Mn4CoSiB2 [No. 140] by r²SCAN → density 6.61 g/cm³, energy above competing phases 34 meV/atom, cohesive energy 4.73 eV/atom, states at Fermi level 0.41 per eV per atom